Calculated properties

| Crystal | System | Method | Remark | Result |
|---|---|---|---|---|
| V_O near an interface of HfO2/SiO2/Si(001) | 0.2 Å into the Si from interface 4, the lower (001) face of Si against SiO2, at a site bonded to 2 Si | HSE06 | one site in one model; one charge is only metastable; this method missed its lab check | (-1/-2) charge transition level above the Si VBM 1.30 eV; E_CBM(Si) − ε(-1/-2) -0.18 eV; Et − Ev (-1/-2), a-HfO2 4.52 eV; CTL (-1/-2) depth below the a-HfO2 CBM 1.04 eV; Et − Ev (-1/-2), a-SiO2 5.08 eV; CTL (-1/-2) depth below the a-SiO2 CBM 2.40 eV |
| an N vacancy near the interface of Si4O5N2 on Si(001) | 0.4 Å into the amorphous Si4O5N2 from interface 1, at a site bonded to 3 Si | HSE06 | one site in one model; one charge is only metastable; this method missed its lab check | (0/-1) charge transition level above the Si VBM 1.27 eV; E_CBM(Si) − ε(0/-1) -0.15 eV; Et − Ev (0/-1), a-Si4O5N2 3.75 eV; CTL (0/-1) depth below the a-Si4O5N2 CBM 2.25 eV |
| vacant Si site near the SiO2/Si(001) interface (structural model 3) | 3.3 Å into Si from interface 2, 4-fold Si-coordinated site | r2SCAN | one site in one model; one charge is only metastable; a nearby site is lower; a lower state of another sort isn't counted; includes a wider rearrangement of the stack; the defect moves or rebonds away from this site; the same calculation in HSE06 missed its lab check | (0/-1) charge transition level above the Si VBM 0.86 eV |
| vacant N site near the junction of Si3N4 with the (111) surface of Si | at a depth of 5.1 Å in amorphous Si3N4 from interface 2, 3-fold coordinated by Si | HISS | one site in one model; not converged with the cell's size; the same calculation in HSE06 missed its lab check | (+1/-1) charge transition level above the Si VBM 1.41 eV |
| V_O near an interface of Hf0.5Zr0.5O2/SiO2/Si(001) | 2.8 Å into the amorphous Hf0.5Zr0.5O2 from interface 3, the second interface of SiO2 with Hf0.5Zr0.5O2, at a site bonded to 1 Hf + 3 Zr | HISS | one site in one model; a metastable level in HSE06; the defect moves or rebonds away from this site; a lower structure may be missing; the same calculation in HSE06 missed its lab check | (+2/+1) charge transition level above the Si VBM 1.26 eV |
| N(Si)2 dangling-bond defect near the Si(001)/Si2N2O interface | 4.6 Å into the a-Si2N2O from interface 1 | HISS | one site in one model; one charge is only metastable; the same calculation in HSE06 missed its lab check | (0/-1) charge transition level above the Si VBM -0.06 eV |
| Si dangling bond (backed by two Si and one O) with P in place of the Si near the interface of Al2O3 on Si(001) | top interface Al2O3/Si(001), no. 1, 0.6 Å on the Si side | HISS | one site in one model; the same calculation in HSE06 missed its lab check | (0/-1) charge transition level above the Si VBM 0.93 eV |
| a Si dangling bond (backed by three Si) near the interface of HfO2 on Si(001) | 0.7 Å into the Si from interface 2, the lower (001) face of Si against HfO2 | HSE06 | one site in one model; one charge is only metastable; this method failed its lab check | (+1/0) charge transition level above the Si VBM -0.11 eV; E_CBM(Si) − ε(+1/0) 1.23 eV; Et − Ev (+1/0), a-HfO2 2.76 eV; CTL (+1/0) depth below the a-HfO2 CBM 2.80 eV |
| three-coordinated Si dangling-bond site (all three neighbours Si) near the interface of Al2O3/SiO2 on a Si(001) substrate | top interface SiO2/Si(001), no. 1, 0.5 Å on the Si side | TASK | one site in one model; the same calculation in HSE06 failed its lab check | (0/-1) charge transition level above the Si VBM 0.50 eV |